Computed values

| Crystal | Space group | Case | Functional | Remark | Result | observed |
|---|---|---|---|---|---|---|
| CdZn3Sn2O8 | Imm2 | neutral Cd-on-Sn antisite, 28-atom cell | vdW-DF-cx | doubtful: a missing or small moment may come from starting with too little spin, or none | computed widest gap near the Fermi level 1.050 eV; computed gap between filled and empty levels 0.000 eV | - |
| LiYNCl(11-20) surface | #160 | 7.0-Å-thick slab | PBEsol | - | electron affinity 1.68 eV | - |
| Pt2GeSi | #99 | - | PBEsol | without LO-TO splitting | highest zone-center phonon 338 cm-1 | - |
| Ge2Sb2Te5(010) surface | #8 | 6.0-Å-thick slab | LAK | - | electron affinity 3.76 eV | - |
| GaAlN2 | #156 | - | r2SCAN | - | static dielectric constant 8.9 | - |
| Ge2SeTe | #11 | - | rev-vdW-DF2 | doubtful: the gap is so narrow that the bands may be inverted | hole mass (harmonic mean over directions) 0.126 m_e | - |
| HfSnO4 | #65 | neutral hafnium-on-tin antisite, 24-atom supercell | PBEsol | - | mean outward shift of the defect site's first shell of neighbours 0.000 Å; largest shift of a host atom 0.007 Å | - |
| SnGeSi4O12 | C2 | - | r2SCANh | doubtful: it includes the strain energy of another functional's geometry | energy of mixing from GeSi2O6 and SnSi2O6 in the C2 structure 4.251 meV/atom | - |
| Si(110) surface | #206 | d_slab = 7.0 Å, hydrogen termination | PBEsol | - | ionization potential 4.65 eV | - |
| Na4SSe | #123 | - | SevenNet-l3i5 (machine-learned potential) | - | volume 25.2 Å³/atom | - |
| CdZnSeTe(11-20) surface | #156 | 4.3-Å-thick slab | PBEsol | - | surface energy 0.17 J/m2 | - |
| PbCl2-type CaF2(010) surface | - | 8.9-Å-thick slab | LDA | doubtful: it includes the strain energy of another functional's geometry | surface energy 0.98 J/m2 | CaF2 (phase not stated): surface energy = 0.45 J/m² (78 K) |